SG4 predicts that NH4At (P-43m) has an ε∞ (isotropic average) of 3.957, a long-wavelength index of refraction (isotropic average) of 1.989 and a birefringence Δn (ne − no) of 0.000.
BEEF-vdW gives CuV2F12 (P-1) a highest spin moment of any atom of 0.721 Bohr magnetons.
r2SCAN gives Ti2FeIr (P4/mmm) (remark: without LO-TO splitting) a highest-frequency Γ mode without LO–TO splitting of 353 cm⁻¹.
r2SCAN gives Cu2InSn(001) surface (Pmmn) (14.2 Å thin film) a work function of 4.0 eV.
PBEsol predicts that Ti3FeIr2(101) surface (P4/mmm) (8.4 Å thin film) has a work function of 3.9 eV.
PBEsol predicts that ZnAl2SiAs4 (I-42m) has a bulk modulus of 74 GPa.
PBEsol predicts that a (11-20) film of LiCeCu2P2 (about 8 Å thick) has an a-axis length of 6.637 Å, a unit-cell parameter b of 6.846 Å, a nearest-neighbor distance averaged over all atoms of 2.426 Å and a thickness between the outermost atoms of 6.058 Å.
SOGGA predicts that RhPt4 (R-3m) has a DOS within ~0.2 eV of EF of 1.820 states/eV per atom.
PET-OMat-S (machine-learned potential) gives BeH2(110) surface (I-42d) (8.3 Å thin film) a surface energy per unit area of 0.9 J/m².
r2SCAN gives a neutral vacant tungsten site in Y3WO7 (C2221) (supercell size: 44 atoms, reference: pure elements) an E_form of 5.9 eV.
r2SCAN gives YNi2B2C(100) surface (I4/mmm) (3.5 Å thin film) a nearest-neighbor distance averaged over all atoms of 1.798 Å, a geometric slab thickness excluding atomic radii of 1.870 Å and a separation of the closest pair of atoms of 1.467 Å.
HSE06 gives YCuOSe(100) surface (P4/nmm) (7.7 Å thin film) a nearest-neighbor distance averaged over all atoms of 2.262 Å, a geometric slab thickness excluding atomic radii of 5.911 Å and a separation of the closest pair of atoms of 2.092 Å.
r2SCAN+D4 predicts that substitutional oxygen on the fluorine site in LiBiF4 (I41/a) (1 out of 16) has a substitution energy of 3.8 eV.
PBEsol predicts that a neutral B interstitial in La2Rh3Ge (R-3m) (24-atom cell) has a DOS within ~0.4 eV of EF of 0.546 states/eV per atom.
PBEsol predicts that β-LiAlH4(001) surface (7.8 Å thin film) has an IP of 6.4 eV.
OFR2 predicts that PdAuBi6 (R-3) has a DOS within ~0.2 eV of EF of 0.530 states/eV per atom.
PBEsol gives TlNi3O6(010) surface (C2/m) (16.9 Å thin film) (remark: doubtful) a work function of 5.5 eV.
r2SCAN predicts that Hf2Ta3V2C7 (R3m) has a ΔHf of -0.8 eV atom⁻¹.
HSE06 predicts that a neutral vacant phosphorus site (site 1 of 4) in ordered Ga0.75Al0.25P (P-1) (32 atoms/cell) has a computed largest energy gap near the Fermi level of 0.430 eV and a computed energy gap between occupied and unoccupied states of 0.000 eV.
SevenNet-0+D3(BJ) (machine-learned potential) predicts that substitutional arsenic on the tellurium site (site 7 of 8) in ordered Cd0.375Zn0.625Te (P1) (1 out of 16) has a substitution energy of 0.9 eV.
r2SCAN+rVV10 gives a sheet of Tl2O (R-3m) (2 layers) an electron effective mass m* of 0.17 m_0.
PBEsol gives CuAgTlAlS4 (I-4) a ΔHf of -0.5 eV atom⁻¹.
r2SCAN predicts that TiMoCu(100) surface (P4/nmm) (6.2 Å thin film) has a DOS within ~0.2 eV of EF of 1.058 states/eV per atom.
DD-PBE0+SOC gives Cd2HgSe3 (R3) a computed largest energy gap near the Fermi level of 0.610 eV and a computed energy gap between occupied and unoccupied states of 0.610 eV.